First-principles data

With r²SCAN+rVV10, we obtain for the DMATMS/Ru(10$\bar{1}$0) adsorption system with a bare substrate surface (coverage 1.09 per nm², intact) (remark: this method missed its lab check; at best metastable, as a reacted form is lower in r2SCAN+rVV10) a ΔE$_{ads}$ (negative means binding) of -1.95 eV.

With LAK on r²SCAN geometries, we obtain for an O atom (bonded to 2 In and 2 Ga; 3.32 Å from the defect) at interstitial H (charge -1; as H on metal; nearest metals In at 1.9 Å, In at 1.9 Å, In at 2.4 Å, In at 3.1 Å and In at 3.2 Å) in non-crystalline In-Ga oxide of metal composition In:Ga = 3:1 (remark: such values missed their lab check; a learned potential made the glass; usually not the lowest form at this charge) a C_Q(¹⁷O) of -3.19 MHz.

Calculations on a substitutional Te dopant complexed with a substitutional Ga dopant in diamond cubic silicon (charge 0, spin 1/2, about C3v symmetry, nucleus: Si with 4 Si at 2.35 to 2.36 Å, 5.77 Å from the atom with the most spin, mean of 6 alike) with PBEsol on HSE06 geometries (remark: the cell is far too small for this state; sensitive to the k-mesh; the isotropic part lacks core polarization) yield an isotropic part of the ²⁹Si hyperfine tensor of -21.6 MHz and an axial component b of the ²⁹Si hyperfine tensor (A∥ = a + 2b) of -0.25 MHz.

With PBEsol (partly with r²SCAN force constants) + T-matrix and Boltzmann transport, we obtain for Al substituting for Zn in zinc telluride (F$\bar{4}$3m) (charge +1, no free-carrier scattering, 1e20 defects/cm³) (remark: the same calculation in r2SCAN missed its lab check on dopants that give free carriers; the defect's scattering is probably a little low) a LTC at room temperature with the defect modelled solely by changes in interatomic force constants of 20.5 W/(m K).

Calculations on F-43m BP with [S_P] = 1.3×10²¹ cm⁻³ (3.12% of P sites) (periodic array of neutral dopants, at the undoped r2SCAN lattice, no spin-orbit coupling) with LAK on r²SCAN geometries (remark: not checked against measurements) yield a calculated undoped host band gap of 1.767 eV.

With r²SCAN+rVV10, we obtain for a free-standing (001) film of 6 cation layers cut from α-PbO2-type (Pbcn) GeO2 (indexed on a 4.3 × 5.3 × 4.8 Å cell, bare) (remark: not checked against measurements; the k-mesh can miss a band edge) an ionisation energy (mean of both faces) of 9.11 eV, an E$_{vac}$ − E$_{CBM}$ averaged over both faces of 5.91 eV and a calculated E$_{gap}$ (counting any surface states) of 3.2 eV.

With PBEsol on HSE06 geometries, we obtain for K at an interstitial site complexed with Ga substituting for Si in quartz (silica) (P3$_2$21) (charge +1, spin 1/2, about C1 symmetry, nucleus: K with 8 O at 2.42 to 3.07 Å, part of the defect, 3.27 Å from the atom with the most spin) (remark: HSE06, which gave the structure, may spread the hole too far) a C$_Q$(³⁹K) of -5.38 MHz and a Voronoi atomic spin population ρ of -0.001 electrons.

With DD-PBE0 on HSE06 geometries, we obtain for Os substituting for Mg in periclase (magnesium oxide) (charge +3, spin 3/2, about Oh symmetry, nucleus: O with 6 Mg at 2.08 to 2.14 Å, 3.6 Å from the atom with the most spin, mean of 8 alike) an isotropic part of the ¹⁷O hyperfine tensor of -0.33 MHz, a uniaxial hyperfine constant b of the oxygen-17 nucleus (A∥ = a + 2b) of -0.22 MHz, a ¹⁷O quadrupole coupling constant of -0.07 MHz and a Voronoi atomic spin population ρ of 0.002 electrons.

Calculations on a recoiling O atom in HfO2 (monoclinic baddeleyite structure, axes a < b < c, β = 99°, bonded to 3 Hf, 192-atom cell at 0 K, kicked along [0.28 -0.91 -1], 45° from pointing at a bonded neighbour, on a line that passes 0.3 Å from the O atom 2.5 Å ahead, one trajectory after a recoil of 39.1 eV) with r²SCAN molecular dynamics (remark: the pseudopotentials are a few % off in the closest collision) yield an E$_{kin}$ of the PKA at 314.31 fs of 0.10 eV and an E$_{kin}$ of the PKA at 468.05 fs of 0.16 eV.

With HSE06 on r²SCAN geometries, we obtain for a Zn atom (bonded to 4 O at 1.91 to 2.11 Å) (the higher in coupling of 2 such) in non-crystalline Ga-Zn oxide of metal composition Ga:Zn = 1:1 (defect-free, quenched sample 7) (remark: such values missed their lab check; a learned potential made the glass) a ⁶⁷Zn C_Q of 38.2 MHz.

Calculations on a Zn atom (bonded to 4 O at 1.96 to 2.02 Å) in non-crystalline In-Zn oxide of metal composition In:Zn = 1:5 (defect-free, quenched sample 6) with r2SCAN (remark: such values missed their lab check; a learned potential made the glass) yield a ⁶⁷Zn C_Q of -12.5 MHz and an electric-field-gradient (EFG) asymmetry η of 0.53.

Calculations on the reaction Ca-O + NH3 → Ca-NH2 + H-O of one molecule with one Ca-O bond in CaMgSi$_2$O$_6$ with an amorphous structure (lowest found in a search over such bonds) with rev-vdW-DF2 on r²SCAN+rVV10 geometries (remark: the same calculation in r2SCAN+rVV10 missed its lab check on reaction energies; a learned potential made the glass; the search is unsure in glasses with a metal; the attacked bond doesn't fully break) yield a ΔE$_{rxn}$ (vs. free molecule + empty glass, negative = favourable) of 0.64 eV.

With PBE0-D3(BJ)//ωB97X-D3(BJ), we obtain for the gas-phase dissociative electron attachment e⁻ + SePhCl → SePh⁻ + Cl (remark: not checked against measurements) a thermochemical threshold at 0 K of 0.34 eV.

With HSE06 on r²SCAN geometries, we obtain for an O atom (bonded to 3 In and 1 Zn; 3.62 Å from the defect) at an O vacancy holding one H (charge +1; as H on metal; the missing O was bonded to 1 In and 2 Zn; nearest metals Zn at 1.9 Å, In at 1.9 Å, Zn at 2.4 Å, In at 3.4 Å and In at 3.5 Å) in non-crystalline In-Zn oxide of metal composition In:Zn = 2:1 (remark: such values missed their lab check; a learned potential made the glass; the sign means little, as η is near 1) a C_Q(¹⁷O) of 1.09 MHz.

Calculations on a Si atom (bonded to 1 C at 1.86 Å and 3 Si at 2.33 to 2.40 Å; bonded to the added C; 0.7 Å into the Si from the interface) at a Si dangling bond (backed by three Si, a model of the Pb1 centre) with added CH3 (charge 0; 0.5 Å into the amorphous SiO2 from the interface) in a stack of SiO$_2$/Si(001) with r²SCAN ΔSCF on HSE06 geometries (remark: atoms' shifts narrowly missed their lab check; one small model of the interface; the frozen core made Si's shifts 12% too large in test molecules) yield an E$_B$(Si 2p, with defect) − E$_B$(Si 2p, same atom without defect) of -0.15 eV.

With rev-vdW-DF2//r²SCAN+rVV10, we obtain for the etch step Cl2(g) → Cl (held as an anion, near the surface but with no covalent bond to it) + Cl (on the site's own Ge and its neighbour Si), with the surface's Ge-Si (the named bond) parted (the first reaction of Cl2 near the Ge-Si dimer bond of (*Si)2(*SiCl)GeCl) on Si$_{0.5}$Ge$_{0.5}$(100)-(2×1) slab with every dimer atom bonded to a single Cl (near the site: one Si atom starts bonded to Cl at 2.04, Ge at 2.38, Ge at 2.39, Ge at 2.46 Å, 1.22 nm² cell) (remark: not checked against measurements; one random arrangement of the alloy) an adsorption energy of the unreacted molecule (negative = exothermic) of -0.19 eV and a reaction energy ΔE$_r$ from the isolated reactants to the product of -0.25 eV.

With PBEsol ΔSCF on HSE06 geometries, we obtain for a Ge atom (bonded to 1 Cl at 2.22 Å and 3 Ge at 2.43 to 2.55 Å; bonded to the added Cl; 0.8 Å into the Ge from the interface) at a Ge dangling bond (backed by three Ge) with added Cl (charge 0; 0.2 Å into the amorphous HfO2 from the interface) in a stack of HfO2 on Ge(001) (remark: atoms' shifts narrowly missed their lab check; one small model of the interface; includes a wider rearrangement of the stack) a Ge 2p XPS chemical shift from the mean binding energy inside the defect-free germanium of 0.49 eV, an initial-state Ge 2p CLS vs. the mean line of the defect-free Ge interior of 0.37 eV and a contribution of final-state effects to ΔE$_B$(Ge 2p), measured from the mean E$_B$ inside the Ge without the defect of 0.12 eV.

With HSE06, we obtain for a N vacancy defect complexed with Sc substituting for Al in 2H-aluminum nitride (charge -1, spin 1, about Cs symmetry, nucleus: Al with 3 N at 1.92 to 1.94 Å, 2.87 Å from the atom with the most spin, mean of 2 alike) (remark: the isotropic part lacks core polarization) an aluminum-27 A-tensor principal value closest to zero of 120 MHz, an aluminum-27 A-tensor principal value ranked second by magnitude of 124 MHz and a ²⁷Al principal hyperfine constant A$_{ii}$ (largest in magnitude) of 149 MHz.

Calculations on the intermediate in the aqueous cleavage of the Si-C bond of Si(OH)2F-CH3 (a cluster model of a low-k organosilicate) by HF with H3O⁺ (3 further explicit waters, etchant at 1 mol/L, its parts already together, associative path; at this point: adduct) with ωB97M-V/SMD//B3LYP-D4 yield a Wiberg bond index of the Si–C bond to the leaving group of 0.79, an IAO-derived charge of the silicon center of 1.88 e and a leaving-carbon IAO charge of -0.93 e.

Calculations on the reaction Ir(C2H4)2(acac)* → Ir(C2H4)(acac)* + C2H4* on Ir(211) precovered with 1.6 acac per nm² (1.82 nm² cell, acac: acetylacetonate) with rev-vdW-DF2 (remark: this method missed its lab check on clean surfaces' barriers; the layer has a lower arrangement that the search missed; the barrier may be too high, as the path starts above the reactants' lowest state; the layer rearranges into a higher form than its reference, and a lower one may exist; the search may have missed a lower arrangement of the layer; DFT didn't follow the whole path) yield a forward activation barrier from the adsorbed reactant of 0.62 eV and an E$_{TS}$ − E(gas-phase reactant) of -1.71 eV.

With r²SCAN+rVV10 on rescaled r²SCAN geometries, we obtain for F trapped at a vacancy in Pd (Fm-3m) (vacancies in equilibrium, under 1 bar of F2, if no compound forms) (remark: not checked against measurements; run without spin, though r2SCAN would give the crystal moments; beyond the dilute limit, so only a formal value) a log₁₀ solubility of F (F/host atomic ratio) at 100 °C of -0.2, a log₁₀ solubility of F (F/host atomic ratio) at 400 °C of -0.9 and a log₁₀ solubility of F (F/host atomic ratio) at 800 °C of -1.2.

With PBE0-D3(BJ)/SMD//B3LYP-D4 with 12 explicit outer waters, we obtain for the aqueous equilibrium [As(C4H3O6)(OH)3]⁻ ⇌ [As(C4H2O6)(OH)3]²⁻ + H⁺ (ligand, in any protonation state: L-tartrate) (remark: the same calculation in ωB97M-V/SMD missed its lab check; the method's mean absolute error on like measurements is 2.2 log units) a pKa (25 °C) of 1.7.

With TASK, we obtain for P replacing one Si atom near the interface of the Si$_4$O$_5$N$_2$/Si(001) stack after H addition (7.7 Å into the Si from interface 1) (remark: one site in one model; its depth differs with its charge; the same calculation in HSE06 missed its lab check) a thermodynamic transition level ε(+2/0) relative to the Si valence band maximum of 0.02 eV.

With DD-PBE0 on HSE06 geometries, we obtain for H at an interstitial site complexed with Zn substituting for Al in α-aluminum oxide (charge +1, spin 1/2, about C1 symmetry, nucleus: Al with 6 O at 1.83 to 2.11 Å, 1.98 Å from the atom with the most spin) a ²⁷Al quadrupolar coupling constant of 6.04 MHz and a Voronoi atomic spin population ρ of -0.006 electrons.

Calculations on gaseous Ga(NH2)2 (name: diamidogallium) with binary-encounter-Bethe (BEB) theory on G0W0 levels//ωB97X-D3(BJ) (remark: not checked against measurements) yield a Maxwellian electron-impact ionization rate coefficient at T$_e$ = 2 eV of 4.7e-16 m³/s, a Maxwellian electron-impact ionization rate coefficient at T$_e$ = 3 eV of 2.9e-15 m³/s, a Maxwellian electron-impact ionization rate coefficient at T$_e$ = 5 eV of 1.5e-14 m³/s and a Maxwellian electron-impact ionization rate coefficient at T$_e$ = 10 eV of 6.9e-14 m³/s.

Calculations on a Zn atom (neighbours O at 1.87, 1.93 and 1.96 Å; nearest metal Zn at 2.72 Å; 2.69 Å from the defect) at an O vacancy (charge +2; the missing O was bonded to 4 Zn; nearest metals Zn at 2.1 Å, Zn at 2.6 Å, Zn at 2.7 Å, Zn at 2.8 Å and Zn at 3.4 Å) in non-crystalline Ga-Zn oxide of metal composition Ga:Zn = 1:5 with LAK ΔSCF on r²SCAN geometries (remark: not checked against measurements; a learned potential made the glass; without the cell's charged background, about 0.2 eV higher per unit of positive charge) yield a Zn 2p core-level shift (CLS) from the mean Zn binding energy in the pristine film of 0.85 eV.

With r2SCAN, we obtain for rutile GeO$_2$ (P42/mnm) with Nb/(Nb+Ge) = 2.08% (7.5×10²⁰ cm⁻³) (periodic array of neutral dopants, at the undoped r2SCAN lattice, no spin-orbit coupling) (remark: not checked against measurements) a calculated centroid of the majority-spin Nb d-derived in-gap level, measured from the valence band maximum of 2.38 eV, a calculated bottom of the majority-spin Nb d level in the gap, above the valence band edge of 2.38 eV, a calculated highest energy of the majority-spin Nb d-like gap state above the top of the valence band of 2.39 eV, an occupation of the in-gap Nb d level in the majority-spin channel of 99 % and a Nb weight of the majority-spin Nb d level in the band gap of 79 %.

Calculations on a C atom (in C8H25N4Zr; bonded to 3 H and N; one of 8 alike) of reacted Zr(NMe2)4 (turned into C8H25N4Zr (with H from the slab, on Ga and O)) on amorphous InGaZnO$_4$ bearing 6.9 OH groups per square nanometer (coverage 0.86 per nm²) with r²SCAN ΔSCF on r²SCAN+rVV10 geometries (remark: not checked against measurements; one small patch, and a learned potential made the glass; the surface is metastable, as it has a lower form; other products may be lower) yield a C 1s CLS relative to gas-phase Zr(NMe2)4 reference (C bonded to 3 H and N, mean over 8 atoms) of -0.52 eV, an initial-state part of the C 1s shift (relative to C bonded to 3 H and N in gaseous Zr(NMe2)4, a mean over 8 such atoms) of 0.47 eV and a final-state contribution to the C 1s core-level binding-energy shift relative to C bonded to 3 H and N in gas-phase Zr(NMe2)4, averaged over 8 such atoms of -0.99 eV.

With r2SCAN, we obtain for beryllium-doped SiGe (F-43m) with a dopant concentration of 7.3×10²⁰ atoms/cm³ (3.12% of the germanium replaced) (ordered alloy, periodic array of neutral dopants, at the undoped r2SCAN lattice, no spin-orbit coupling) (remark: not checked against measurements) an E$_F$ depth below E$_V$ (undoped host in the RBA, same hole density p) of 0.451 eV and a Fermi-level density of states N(E$_F$) for the same number of holes in rigid host bands of 5.5e+21 per eV per cm³.

With HSE06 on r²SCAN geometries, we obtain for an In atom (bonded to 6 O; 2.72 Å from the defect) at interstitial H (charge -1; as a hydroxyl; nearest metals Zn at 2.5 Å, Zn at 2.6 Å, In at 2.7 Å, In at 2.7 Å and In at 2.8 Å) in non-crystalline In-Zn oxide of metal composition In:Zn = 5:1 (remark: such values missed their lab check, which had only other elements; a learned potential made the glass; it may ionize in a larger cell; metals trap two of the electrons, and in HSE06 such forms are almost never as stable as charge +1) a ¹¹⁵In NMR quadrupolar coupling parameter C_Q of 149 MHz.

With LAK on r²SCAN geometries, we obtain for an H atom (neighbours Zn at 1.67 Å (which has 3 O), In at 2.04 Å (5 O); nearest O at 2.61 and 2.73 Å) at an O vacancy holding one H (charge -1; as H on metal; the missing O was bonded to 3 In and 1 Zn; nearest metals In at 2.2 Å, In at 2.2 Å, Zn at 2.3 Å, In at 2.3 Å and In at 3.1 Å) in amorphous In-Zn oxide (In:Zn = 1:2) (remark: such values missed their lab check, which had only other elements; a learned potential made the glass; it may ionize in a larger cell; metals trap two of the electrons, and in HSE06 such forms are almost never as stable as charge +1) an electric quadrupole coupling constant C_Q of the ²H nucleus of 0.062 MHz and an electric-field-gradient (EFG) asymmetry η of 0.17.

Calculations on an H atom (of a hydroxyl; nearest O at 0.971 and 2.02 Å; its O has Ga at 1.88 Å (which has 5 O), Ga at 1.88 Å (4 O)) at interstitial H (charge +1; as a hydroxyl; nearest metals Ga at 2.4 Å, Ga at 2.5 Å, Ga at 2.7 Å, Ga at 2.7 Å and In at 3.5 Å) in amorphous In-Ga oxide (In:Ga = 1:5) with LAK on r²SCAN geometries (remark: such values missed their lab check, which had only other elements; a learned potential made the glass; includes a lasting rearrangement of the glass) yield an electric quadrupole coupling constant C_Q of the ²H nucleus of 0.275 MHz and an electric-field-gradient (EFG) asymmetry η of 0.08.